Crystal, Case, Functional, Remark, Result
amorphous oxide of In and Zn in the atomic ratio 1:1, "Zn atom (bonded to 5 O; 2.94 Å from the defect) at interstitial H (charge +1; as a hydroxyl; nearest metals Zn at 2.2 Å, Zn at 2.3 Å, In at 2.4 Å, Zn at 2.8 Å and In at 2.9 Å)", r2SCAN, such values missed their lab check; a learned potential made the glass, electric quadrupole interaction constant C_Q(⁶⁷Zn) -12.9 MHz; electric field gradient asymmetry parameter 0.29
adatom of F on free-standing puckered monolayer GeS, -, dielectric-dependent range-separated hybrid r2SCAN, such values missed their lab check, (-/+) charge transition level above the VBM 1.60 eV; (-/+) charge transition level below the CBM 1.86 eV; absolute (+1/-1) transition level (vacuum level = 0) -4.55 eV
hydrogenated amorphous silicon carbide (SiC:H) with 42% H (modelled as Si40C44H60), "reaction Si-CH3 + H2 → Si-H + CH4 of one molecule with one Si-CH3 bond, at one 1.88 Å bond picked as typical, with the attacked Si bonded to 4 C, and the leaving C to 3 H and 1 Si at angles of 109°, 112° and 113° to the bond", rev-vdW-DF2 on r2SCAN+rVV10 geometries, the same calculation in r2SCAN+rVV10 missed its lab check on reaction energies; the glass is a bond-switching model, "reaction energy E_rxn (w.r.t. the isolated molecule and bare glass, by-product outgassed, negative if downhill) -0.11 eV"
Al2O3 on GaN(0001), Al atom (bonded to 3 O at 1.74 to 1.85 Å and 1 Al at 2.65 Å; 1.6 Å from the defect's centre; 4.6 Å into the amorphous Al2O3 from the interface at the Ga face (0001) of GaN) at an O vacancy (charge 0; 4.8 Å into the amorphous Al2O3 from the interface at the Ga face (0001) of GaN) in a stack, r2SCAN ΔSCF on HSE06 geometries, atoms' shifts narrowly missed their lab check; one small model of the interface; the glass has partly ordered; the frozen core made Al's shifts 12% off in test molecules, change in the same atom's Al 2p binding energy on introducing the defect -0.78 eV
amorphous Al2O3 film surface with an areal OH density of 7.2/nm², "reaction MoO2Br2 → MoO2Br* + Br* at a full inhibitor layer of acetylacetone (enol) (bound by Hacac + OH* → C5H7O2* + H2O; 3.6 per nm²), less one molecule per cell,, at a gas pressure of 10 Pa, in a 1.11 nm² simulation cell", transition-state theory on ωB97M-V//r2SCAN+rVV10, "not checked against measurements; a product has no bond to the surface, and might desorb; from a constrained structure, not a true saddle; one patch of a glass that a learned potential made; the product can fall back, so it assumes a further step that takes 1 s; the slab has a lower form; with estimated vibrations", "log10 of the site-normalised net rate (s⁻¹) at 250 °C, parallel reactions not considered -2.1; log10 of the site-normalised net rate (s⁻¹) at 400 °C, parallel reactions not considered -4.7; log10 of the site-normalised net rate (s⁻¹) at 550 °C, parallel reactions not considered -6.4"
ethylenediamine-promoted hydrolytic cleavage of the Si–N bond of Si(OH)3-NH2 (a cluster representing silicon nitride) in water, "3 additional explicit H₂O, etchant at 1 mol L⁻¹, associative reaction path", r2SCAN-D4/SMD//B3LYP-D4, "this method missed its lab check; in ωB97M-V/SMD it lies below a neighboring minimum, so is no barrier from that side", "ΔG of TS2 vs. separated reactants (H transfer, 25 °C) -11.6 kJ/mol"
gas-phase dissociative electron attachment e⁻ + Zr(NH2)(NMe2)2 → Zr(NH2)(NMe2) + NMe2⁻, -, PBE0-D3(BJ)//ωB97X-D3(BJ), not checked against measurements; a ground state's spin is unsure, thermodynamic threshold energy at 0 K 3.51 eV
CH2C(OH)CHCO adsorbed on Pt(111), -, RPBE//rev-vdW-DF2, the same calculation in rev-vdW-DF2 missed its lab check on binding energies, "G_ads (harmonic), 10 Pa, 200 °C 0.09 eV; G_ads (harmonic), 10 Pa, 300 °C 0.41 eV; G_ads (harmonic), 10 Pa, 400 °C 0.72 eV"